Simulation summary

La5Ag in P4/mmm, (110) biaxial strain, ε = +3%
functional: PBEsol
volume per atom: 32.0 A^3/atom